{"formula": "gas-phase dissociative ionization e⁻ + Hf(NMe2)(OH) → Hf(OH) + NMe2⁺ + 2 e⁻", "xc": "PBE0-D3(BJ)//ωB97X-D3(BJ)", "remark": "not checked against measurements; a ground state's spin is unsure; the ion is taken intact, though it has a lower isomer", "thermochemical threshold at 0 K [eV]": 12.49}
{"formula": "reduced-density amorphous InGaZnO4 (ρ = 5.53 g cm⁻³)", "case": "O atom (bonded to 1 In and 2 Ga; 3.97 Å from the defect) at an O vacancy holding two H (charge 0; as two H on metals; the missing O was bonded to 1 In, 1 Ga and 1 Zn; nearest metals Zn at 2.6 Å, In at 2.6 Å, Ga at 2.7 Å, Zn at 2.9 Å and Zn at 3.2 Å)", "xc": "HSE06 on r2SCAN geometries", "remark": "such values missed their lab check; a learned potential made the glass", "¹⁷O QCC (C_Q) [MHz]": 5.71}
{"formula": "HfO2", "case": "recoiling O atom, monoclinic baddeleyite structure, axes a < b < c, β = 99°, bonded to 4 Hf, 192-atom cell at 0 K, kicked along [-1 0.34 0.28], 20° from pointing at a bonded neighbour, on a line that passes 0.7 Å from the Hf atom 2.0 Å ahead, one trajectory after a recoil of 29.7 eV", "xc": "r2SCAN molecular dynamics", "remark": "the pseudopotentials are a few % off in the closest collision", "time to peak potential energy [fs]": 6.9, "recoil atom displacement at peak potential energy [Å]": 1.06, "d_min(Hf–Hf) reached in the cell [Å]": 2.91, "shortest Hf-O interatomic distance in the supercell during the trajectory [Å]": 1.30, "d_min(O–O) reached in the cell [Å]": 1.69}
{"formula": "amorphous SiO2 with 4.1 OH per 100 Å² of surface", "case": "inhibitor layer of trichloro(propyl)silane (bound by Si(nPr)Cl3 + H* → SiC3H7Cl2* + HCl), lateral cell area: 1.45 nm²", "xc": "HSE06-D3(BJ)//r2SCAN+rVV10", "remark": "r2SCAN+rVV10 missed its lab check on layers' densities and losses; one patch of a glass that a learned potential made; the slab has a lower form; this layer may not form", "ΔE_rxn per added molecule, 0 → 0.7 nm⁻² [eV]": -0.81, "ΔE_rxn per added molecule, 0.7 → 1.4 nm⁻² [eV]": -0.61, "ΔE_rxn per added molecule, 1.4 → 2.1 nm⁻² [eV]": -0.59, "ΔE_rxn per added molecule, 2.1 → 2.8 nm⁻² [eV]": -0.25, "ΔE_rxn per added molecule, 2.8 → 3.4 nm⁻² [eV]": 0.06}
{"formula": "Si3Ge (P-4m2) with Al on 6.25% of the Ge sites (7.5×10²⁰ cm⁻³)", "case": "ordered alloy, periodic array of neutral dopants, at the undoped r2SCAN lattice, no spin-orbit coupling", "xc": "r2SCAN", "remark": "the same calculation in HSE06 missed its lab check", "m_opt (pristine host, rigid-band model, equal hole density) [m_0]": 0.344, "unscreened intraband plasma energy ħω_p of the dopant-free host with the Fermi level rigidly shifted to the same hole density [eV]": 1.74}
{"formula": "aqueous-phase reaction of the HF2⁻ anion with the cyclic silicon nitride cluster Si(NH2)2NH(SiH2NH) that breaks the Si–N bond of Si(NH2)2-NH", "case": "with 3 extra explicit water molecules and 1 M etchant, via an associative route", "xc": "ωB97M-V/C-PCM//B3LYP-D4", "remark": "this method missed its lab check; the change with temperature is unreliable; ωB97M-V's Si-N barriers are far below those from measured etch rates", "log10(k_Eyring/s⁻¹) per bond at 80 °C with 1 mol/L etchant": 3.6}
{"formula": "the reaction cod* → cyclo[CCH2CH2CHCHCH2CH2CH]* + H* on Ir(111)", "case": "cod: 1,5-cyclooctadiene", "xc": "r2SCAN+rVV10//rev-vdW-DF2", "remark": "not checked against measurements", "reaction energy at infinite separation of the adsorbed species [eV]": -0.46}
{"formula": "transformation of surface-bound Ti(NH)Cl3 into surface-bound Ti(HCl)NCl2 on the nitrogen/titanium-terminated (100) face of TiN", "xc": "harmonic transition-state theory on r2SCAN+rVV10//rev-vdW-DF2", "remark": "the same calculation in rev-vdW-DF2 missed its lab check on barriers", "log10 of the forward rate coefficient in s⁻¹ at 200 °C": -13.8, "log10 of the forward rate coefficient in s⁻¹ at 300 °C": -8.9, "log10 of the forward rate coefficient in s⁻¹ at 400 °C": -5.4}
{"formula": "an intermediate of the gas-phase ligand exchange IrF6 + BCl3 → IrClF5 + BCl2F", "case": "quartet, whose only reacting bonds are the old Ir-F and the new B-F", "xc": "PBE0-D3(BJ)//ωB97X-D3(BJ)", "remark": "not checked against measurements; strong spin-orbit coupling is left out", "relative enthalpy ΔH at 298 K (isolated reactants taken as zero) [kJ/mol]": 48.7}
{"formula": "elemental ruthenium", "sg": "#194", "case": "atomic C_ads on the (0001) face, C at a mid-terrace hcp site, coordinated to 3 terrace Ru atoms, one C every 8.1 Å along the step direction, B-type step (close-packed, triangular microfacet), unreconstructed stepped (01-19) surface with alternating A/B steps and terraces averaging 10.5 Å wide", "xc": "PBEsol", "remark": "converged only to about 0.04 eV", "work function minus that of the bare surface [eV]": 0.06}
{"formula": "Mo(110), with half a layer of O in threefold hollows (2×1)", "case": "As atom (in AsH; bonded to H, and to 3 Mo of the surface) of reacted AsH3 (split into AsH (on Mo) and 2 × H (on Mo)), coverage 0.89 per nm²", "xc": "r2SCAN on r2SCAN+rVV10 geometries", "remark": "other products may be lower", "Q_Bader of As (ground state) [e]": -0.02, "Q_Bader of As (final state, incl. core-hole charge) [e]": -0.23, "adsorbate Bader electron gain in the core-hole state (overstates charge transfer)": 1.03}
{"formula": "beta-gallium sesquioxide", "sg": "#12", "case": "vacancy on the Ga sublattice, on Ga bonded to 4 O at 1.84 Å on average, magnetization 2 μB per cell at charge -1 and 1 μB per cell at charge -2, not the lowest-energy form at charge -2", "xc": "HSE06", "remark": "one charge is never the lowest (negative U); the host also self-traps holes; such values missed their lab check", "emission bandwidth at 0 K for hole capture by a center of charge -2 [eV]": 0.54}
{"formula": "overlayer of SiH3 on the Si-terminated hexagonal MoSi2(10-11) surface", "case": "simulation cell of 1.07 nm² in the surface plane", "xc": "rev-vdW-DF2", "remark": "not checked against measurements", "average formation energy per adsorbed species at 0.9 per square nanometre, relative to SiH4 and H2 in the gas phase [eV]": -0.80, "average formation energy per adsorbed species at 2.8 per square nanometre, relative to SiH4 and H2 in the gas phase [eV]": -0.68, "average formation energy per adsorbed species at 3.7 per square nanometre, relative to SiH4 and H2 in the gas phase [eV]": -0.58}
{"formula": "amorphous phase of In-Ga-Zn-O with 1:4:1 cation stoichiometry", "case": "O atom (bonded to 2 Ga and 1 Zn; 2.91 Å from the defect) at an O vacancy holding two H (charge +2; as one H on metal and a hydroxyl; the missing O was bonded to 3 Ga; nearest metals Ga at 1.8 Å, Ga at 2.4 Å, Ga at 2.8 Å, Ga at 2.9 Å and Ga at 3.1 Å)", "xc": "r2SCAN", "remark": "such values missed their lab check; a learned potential made the glass; the sign means little, as η is near 1", "¹⁷O QCC (C_Q) [MHz]": 3.86, "quadrupole asymmetry parameter η": 0.90}
{"formula": "gas-phase ion-pair formation e⁻ + MoMeF5 → MoMeF4⁺ + F⁻ + e⁻", "xc": "r2SCAN-D4//ωB97X-D3(BJ)", "remark": "not checked against measurements; a ground state's spin is unsure", "thermochemical threshold at 0 K [eV]": 9.32}
{"formula": "hydroxylated anatase TiO2(001), with 4.7 terminal OH per nm²", "case": "etch step HF(g) → F (on 1 Ti) + H (on 1 O) (HF splitting its H-F bond, starting over Ti and O), lateral cell area of 1.28 nm²", "xc": "RPBE//r2SCAN+rVV10", "remark": "not checked against measurements", "forward activation barrier starting from the adsorbed reactant [eV]": 0.31, "ETS relative to the separated reactants [eV]": 0.28, "reverse activation energy [eV]": 0.28}
{"formula": "freestanding (110)-oriented Hf0.5Zr0.5O2 thin film 8 cation layers thick, cut from the ferroelectric orthorhombic Pca2_1 phase", "case": "1 NH3 adsorbed for every 37 Å² of each face, alternately stacked Hf and Zr planes, polar direction parallel to c", "xc": "one-shot HSE06 on r2SCAN+rVV10 orbitals and geometries", "remark": "this method missed its lab check; sensitive to the arrangement of H; the k-mesh can miss a band edge", "E_vac − E_VBM(bulk) averaged over both surfaces [eV]": 6.95}
{"formula": "tetragonal (P42/nmc) ZrO2 with Y on 6.25% of the cation sites and compensating vacancies on 1.56% of the O sites", "case": "clamped to the polar phase's (001) plane at -3% biaxial strain, in its own lowest orientation, one quasi-random Zr30Y2O63 cell", "xc": "r2SCAN", "remark": "the same calculation in r2SCAN+rVV10 missed its lab check", "total energy relative to the ferroelectric orthorhombic (Pca2_1) film [meV per formula unit]": -28.9}
{"formula": "α-gallium mononitride", "case": "Mg incorporated on the Ga sublattice, charge 0, spin 1/2, about C1 symmetry, nucleus: Ga with 4 N at 1.94 to 1.95 Å, 4.85 Å from the atom with the most spin", "xc": "DD-PBE0 on HSE06 geometries", "remark": "may not be the lowest state of this charge; the cell is far too small for this state", "⁶⁹Ga quadrupole coupling constant [MHz]": 2.36, "N↑ − N↓ in the atom's Voronoi cell [electrons]": -0.001}
{"formula": "N on O's site in amorphous In-Zn oxide (In:Zn = 1:1)", "case": "at an O site originally bonded to Zn at 1.97 Å, Zn at 1.98 Å, Zn at 2.02 Å, In at 2.21 Å, Fermi level at the conduction band minimum, against ½N2 and ½O2", "xc": "HISS", "remark": "a learned potential made the glass; not checked against measurements, and a related check on crystals missed; a single hole may be bound too weakly; one site in one model", "E_f (q = 0) [eV]": 5.00}
{"formula": "Al2O3-on-GaN heterostructure with (0001) substrate orientation", "case": "Al atom (bonded to 3 O at 1.74 to 1.85 Å and 1 Al at 2.65 Å; 1.6 Å from the defect's centre; 4.6 Å into the amorphous Al2O3 from the interface at the Ga face (0001) of GaN) at an O vacancy (charge 0; 4.8 Å into the amorphous Al2O3 from the interface at the Ga face (0001) of GaN) in a stack", "xc": "HSE06 ΔSCF", "remark": "atoms' shifts narrowly missed their lab check; one small model of the interface; the glass has partly ordered; the frozen core made Al's shifts 12% off in test molecules", "ΔBE (Al 2p, same atom, with defect minus without) [eV]": -0.73}
{"formula": "clean (100) surface of silicon with p(2×2) ordering of buckled dimers", "case": "C atom (bonded to H, 2 C and Pt) of intact adsorbed Pt(MeCp)Me3, adsorbed at a surface density of 0.85 × 10¹⁴ per cm²", "xc": "HSE06 ΔSCF on r2SCAN+rVV10 geometries", "remark": "its lab check passed, but had no case like this; partly dissociated, with a bond stretched by over 18%; at best metastable, as a reacted form is lower; less sure, as electrons probably drifted into a level that the hole pulls down", "C 1s core-electron binding energy (CEBE) from the adsorbate-free substrate's vacuum level on a scale anchored to one measured line [eV]": 289.49}
{"formula": "a-HfAl2O5", "case": "one H2O molecule, at the bottleneck of one simulation cell, centered 1.73 Å from the nearest atom of the unperturbed glass, shortest guest–host contact H···O 1.30 Å", "xc": "transition-state theory on r2SCAN+rVV10", "remark": "not checked against measurements; a learned potential made the glass; may hold only below about 10^-1 Pa; for the intact gas, which may also react with the glass; uncertain by an order of magnitude or more; a real film may be far more permeable", "log10 permeability coefficient (mol m⁻¹ s⁻¹ Pa⁻¹) for that cell at 25 °C, dilute gas": -39.7}
{"formula": "indium gallium oxide (amorphous, 2 In per 1 Ga)", "case": "O atom (bonded to 3 In; 3.41 Å from the defect) at an O vacancy (charge +2; the missing O was bonded to 3 In and 1 Ga; nearest metals Ga at 2.1 Å, In at 2.2 Å, In at 2.6 Å, In at 2.6 Å and Ga at 3.3 Å)", "xc": "LAK on r2SCAN geometries", "remark": "such values missed their lab check; a learned potential made the glass", "¹⁷O QCC (C_Q) [MHz]": 5.10}
{"formula": "a-Al2O3 functionalized with OH at 7.2 groups/nm²", "case": "surface O atom (bonded to 2 Al; accepting an H bond from N; 1.9 Å below the adsorbate-free surface's top heavy atom) beside reacted Ta(NMe2)5 (turned into C10H31N5Ta (with H from the slab, on O)), adsorbed at a surface density of 0.45 × 10¹⁴ per cm²", "xc": "PBEsol ΔSCF on r2SCAN+rVV10 geometries", "remark": "its lab check passed, but had no case like this; one small patch, and a learned potential made the glass; the surface is metastable, as it has a lower form; other products may be lower", "O 1s core-electron binding energy (CEBE) from the adsorbate-free substrate's vacuum level on a scale anchored to one measured line [eV]": 534.85, "O 1s BE shift from the substrate signal [eV]": -1.19}
{"formula": "amorphous phase of In-Ga-Zn-O with 2:1:1 cation stoichiometry", "case": "O atom (bonded to 1 In, 1 Ga and 1 Zn at 1.78 to 2.06 Å), quenched structure 5, no defects", "xc": "r2SCAN", "remark": "such values missed their lab check; a learned potential made the glass", "¹⁷O QCC (C_Q) [MHz]": 5.56, "quadrupole asymmetry parameter η": 0.68}
{"formula": "indium gallium oxide (amorphous, 1 In per 5 Ga)", "case": "In atom (with a share of the trapped electrons; neighbours O at 2.13, 2.14, 2.15, 2.24 and 2.49 Å; nearest metal Ga at 2.92 Å; 2.0 Å from the defect) at an O vacancy (charge 0; the missing O was bonded to 2 In and 2 Ga; nearest metals In at 2.0 Å, In at 2.0 Å, Ga at 2.1 Å, Ga at 2.5 Å and Ga at 3.1 Å)", "xc": "r2SCAN", "remark": "not checked against measurements; a learned potential made the glass; with the core hole its sign may differ", "initial-state In 1s binding energy relative to the average for indium in the defect-free film [eV]": -0.12, "initial-state In 1s core-level shift (CLS) from the same atom's binding energy in the pristine structure [eV]": 0.01}
{"formula": "Cu(110) slab, initially bare, with F surface coverage of 22.3 atoms per square nanometre", "case": "removal of one surface atom as Cu(g), lateral cell area of 0.72 nm²", "xc": "RPBE//r2SCAN+rVV10", "remark": "not checked against measurements; a rebuilt layer, which a real surface needn't reach; an upper bound", "removal energy at the easiest site found, with any ligands taken from the surface [eV]": 3.01}
{"formula": "aqueous-phase [Ti(H3SiO4)(OH)(H2O)4]2+", "case": "octahedral, singlet, ligand bound by 1 O, protonated at O ×3; ligand, in any protonation state: silicate", "xc": "ωB97M-V/SMD//B3LYP-D4 with no outer waters", "Ti-O(ligand) bond order (Wiberg)": 1.08, "Ti–OH Wiberg bond index": 1.22, "smallest WBI between Ti and a coordinated water molecule": 0.31, "max Wiberg BO for Ti–aqua bonds": 0.42}
{"formula": "amorphous LaAlO3", "case": "reaction La-O + HF → La-F + H-O of one molecule with one La-O bond, at one 2.22 Å bond picked for a low product, with the attacked La bonded to 6 O, and the leaving O to 3 La at angles of 118° and 127° to the bond, in the product", "xc": "r2SCAN+rVV10", "remark": "a learned potential made the glass; other bonds change too; the molecule falls apart with no barrier; the attacked bond doesn't fully break", "interatomic distance from the attacked La center to the leaving-group O [Å]": 2.43, "internuclear distance r between the attacked lanthanum and the fluorine of the attacking molecule [Å]": 2.36, "distance of the transferred hydrogen atom from the molecule's fluorine atom [Å]": 2.90, "O(leaving)–H(transferred) distance [Å]": 1.00}
{"formula": "adsorbed AlH2 on Al-terminated Al3Ti(110)", "xc": "r2SCAN+rVV10//rev-vdW-DF2", "remark": "the same calculation in rev-vdW-DF2 missed its lab check", "formation energy relative to Al(s) and H2(g) [eV]": -0.40}
{"formula": "the gas-phase dissociation SnHEt2⁺ → SnEt2 + H⁺", "xc": "ωB97M-V//ωB97X-D3(BJ)", "remark": "not checked against measurements", "0 K dissociation energy [eV]": 8.96}